compound & case & functional & remark & result \\
\hline
pristine α-Al2O3(0001) & ordered monolayer of the phosphonic acid C12H11O3P (R-PO(OH)2 → RPO3H* + H*, R = biphenyl-4-yl, H* on a surface anion), coverage 2.56 molecules nm⁻², 1 per surface cell & BEEF-vdW on rev-vdW-DF2 geometries & not checked against measurements; protons moved, so the layer isn't quite the equation's product; includes a rearrangement of the surface & average reaction energy per adsorbate (uncoated surface and gas as reference, negative = favourable) -4.37 eV \\
clean (001) surface of monoclinic HfO2 & ordered monolayer of the alcohol C8H18O (R-OH → RO* + H*, R = octyl, H* on a surface anion), coverage 2.53 molecules nm⁻², 2 per surface cell & BEEF-vdW on rev-vdW-DF2 geometries & not checked against measurements & average reaction energy per adsorbate (uncoated surface and gas as reference, negative = favourable) -2.14 eV \\
bare Cu(100) & ordered monolayer of the phosphonic acid C12H11O3P (R-PO(OH)2 → RPO3H* + ½ H2, R = biphenyl-4-yl), 5.26 molecules per nm², 2 per cell & optB88-vdW on rev-vdW-DF2 geometries & not checked against measurements; a proton has passed between the heads, so the equation gives their average form & average reaction energy per adsorbate (uncoated surface and gas as reference, negative = favourable) -2.38 eV \\
adsorbate-free TiN(100) & ordered monolayer of the sulfonic acid C12H26O3S (R-SO3H → RSO3* + ½ H2, R = dodecyl), coverage 4.48 molecules nm⁻², 2 per surface cell & rev-vdW-DF2 & not checked against measurements & average reaction energy per adsorbate (uncoated surface and gas as reference, negative = favourable) -3.55 eV; reaction energy per unit area relative to the uncoated surface and gas-phase molecules (negative = favorable) -15.9 eV/nm²; WF of the uncoated surface 3.19 eV \\
bare W(110) surface & ordered monolayer of the sulfonic acid C12H26O3S (R-SO3H → RSO3* + ½ H2, R = dodecyl), coverage 4.04 molecules nm⁻², 2 per surface cell & r2SCAN+rVV10 on rev-vdW-DF2 geometries & not checked against measurements & average reaction energy per adsorbate (uncoated surface and gas as reference, negative = favourable) -3.59 eV; WF of the uncoated surface 5.02 eV \\
bare Au(111) surface & ordered monolayer of the thiol C4H10S (R-SH → RS* + ½ H2, R = butyl), coverage 4.58 molecules nm⁻², 1 per surface cell & BEEF-vdW on rev-vdW-DF2 geometries & not checked against measurements; without the metal adatoms that real thiolates bind; without the herringbone reconstruction & average reaction energy per adsorbate (uncoated surface and gas as reference, negative = favourable) -0.31 eV \\
H-passivated Si(100)-2×1 surface with H–Si–Si–H dimers & ordered monolayer of the alkyne C10H18 (Si-H* + R-C≡CH → Si-CH=CHR*, R = octyl), coverage 3.38 molecules nm⁻², 2 per surface cell & optB88-vdW on rev-vdW-DF2 geometries & not checked against measurements & average reaction energy per adsorbate (uncoated surface and gas as reference, negative = favourable) -2.87 eV \\
bare anatase TiO2(101) & ordered monolayer of the thiol C12H23F3S (R-SH → RS* + H*, R = 12,12,12-trifluorododecyl, H* on a surface anion), 3.45 molecules per nm², 2 per cell & BEEF-vdW on rev-vdW-DF2 geometries & not checked against measurements; protons moved, so the layer isn't quite the equation's product & average reaction energy per adsorbate (uncoated surface and gas as reference, negative = favourable) -1.41 eV \\
bare Ru(0001) surface & ordered monolayer of the alkyne C8H6 (R-C≡CH → RCC* + ½ H2, R = phenyl), coverage 3.17 molecules nm⁻², 1 per surface cell & BEEF-vdW on rev-vdW-DF2 geometries & not checked against measurements & average reaction energy per adsorbate (uncoated surface and gas as reference, negative = favourable) -2.24 eV; WF of the uncoated surface 5.23 eV \\
bare Cu2O(111) & ordered monolayer of the carboxylic acid C11H5F17O2 (R-COOH → RCOO* + H*, R = 1H,1H,2H,2H-perfluorodecyl, H* on a surface anion), 1.61 molecules per nm², 1 per cell & optB88-vdW on rev-vdW-DF2 geometries & not checked against measurements; a non-stoichiometric surface may be more stable; protons moved, so the layer isn't quite the equation's product; includes a rearrangement of the surface; the reference surface relaxed to a lower form & average reaction energy per adsorbate (uncoated surface and gas as reference, negative = favourable) -2.61 eV \\
bare Mo(110) surface & ordered monolayer of the phosphonic acid C10H6F17O3P (R-PO(OH)2 → RPO3* + H2, R = 1H,1H,2H,2H-perfluorodecyl), coverage 2.86 molecules nm⁻², 1 per surface cell & rev-vdW-DF2 & not checked against measurements & average reaction energy per adsorbate (uncoated surface and gas as reference, negative = favourable) -3.88 eV; reaction energy per unit area relative to the uncoated surface and gas-phase molecules (negative = favorable) -11.1 eV/nm²; WF of the uncoated surface 4.85 eV \\
bare Rh(111) & ordered monolayer of the thiol C12H26S (R-SH → RS* + ½ H2, R = dodecyl), 4.02 molecules per nm², 1 per cell & BEEF-vdW on rev-vdW-DF2 geometries & not checked against measurements & average reaction energy per adsorbate (uncoated surface and gas as reference, negative = favourable) -2.28 eV; WF of the uncoated surface 5.36 eV \\
clean (-111) surface of monoclinic ZrO2 & ordered monolayer of the phosphonic acid C12H27O3P (R-PO(OH)2 → RPO3H* + H*, R = dodecyl, H* on a surface anion), coverage 4.51 molecules nm⁻², 2 per surface cell & rev-vdW-DF2 & not checked against measurements; a proton has passed between the heads, so the equation gives their average form & average reaction energy per adsorbate (uncoated surface and gas as reference, negative = favourable) -3.39 eV; reaction energy per unit area relative to the uncoated surface and gas-phase molecules (negative = favorable) -15.3 eV/nm² \\
bare Co(0001) & ordered monolayer of the alkyne C10H18 (R-C≡CH → RCC* + ½ H2, R = octyl), 4.76 molecules per nm², 1 per cell & r2SCAN+rVV10 on rev-vdW-DF2 geometries & not checked against measurements & average reaction energy per adsorbate (uncoated surface and gas as reference, negative = favourable) -2.56 eV; WF of the uncoated surface 5.12 eV \\
bare Ag(111) & ordered monolayer of the carboxylic acid C19H38O2 (R-COOH → RCOO* + ½ H2, R = octadecyl), 5.56 molecules per nm², 2 per cell & optB88-vdW on rev-vdW-DF2 geometries & not checked against measurements & average reaction energy per adsorbate (uncoated surface and gas as reference, negative = favourable) -2.50 eV \\
bare Ta(110) surface & ordered monolayer of the carboxylic acid C9H18O2 (R-COOH → RCOO* + ½ H2, R = octyl), coverage 4.35 molecules nm⁻², 1 per surface cell & BEEF-vdW on rev-vdW-DF2 geometries & not checked against measurements; a carboxylate has bent over, and binds through its carbon too & average reaction energy per adsorbate (uncoated surface and gas as reference, negative = favourable) -3.30 eV \\
clean (001) surface of monoclinic WO3 & ordered monolayer of the phosphonic acid C11H25O3P (R-PO(OH)2 → RPO3H* + H*, R = undecyl, H* on a surface anion), coverage 3.69 molecules nm⁻², 2 per surface cell & r2SCAN+rVV10 on rev-vdW-DF2 geometries & not checked against measurements; protons moved, so the layer isn't quite the equation's product & average reaction energy per adsorbate (uncoated surface and gas as reference, negative = favourable) -2.89 eV \\
bare wurtzite ZnO(10-10) & ordered monolayer of the phosphonic acid C12H27O3P (R-PO(OH)2 → RPO3H* + H*, R = dodecyl, H* on a surface anion), coverage 2.98 molecules nm⁻², 1 per surface cell & BEEF-vdW on rev-vdW-DF2 geometries & not checked against measurements; protons moved, so the layer isn't quite the equation's product & average reaction energy per adsorbate (uncoated surface and gas as reference, negative = favourable) -3.50 eV \\
bare Pt(111) surface & ordered monolayer of the thiol C11H24S (R-SH → RS* + ½ H2, R = undecyl), coverage 3.75 molecules nm⁻², 1 per surface cell & BEEF-vdW on rev-vdW-DF2 geometries & not checked against measurements & average reaction energy per adsorbate (uncoated surface and gas as reference, negative = favourable) -1.84 eV; WF of the uncoated surface 5.91 eV \\
α-quartz SiO2(0001) slab with a geminal hydroxyl coverage of 9.7 OH/nm² & ordered monolayer of the silanetriol C11H26O4Si (O-H* + R-Si(OH)3 → O-Si(OH)2R* + H2O, R = 11-hydroxyundecyl), coverage 4.87 molecules nm⁻², 1 per surface cell & optB88-vdW on rev-vdW-DF2 geometries & not checked against measurements; the silanes aren't cross-linked; includes a rearrangement of the surface & average reaction energy per adsorbate (uncoated surface and gas as reference, negative = favourable) -1.83 eV \\
bare rutile SnO2(110) & ordered monolayer of the thiol C12H26S (R-SH → RS* + H*, R = dodecyl, H* on a surface anion), coverage 3.11 molecules nm⁻², 2 per surface cell & r2SCAN+rVV10 on rev-vdW-DF2 geometries & not checked against measurements; sensitive to the slab's thickness & average reaction energy per adsorbate (uncoated surface and gas as reference, negative = favourable) -2.95 eV \\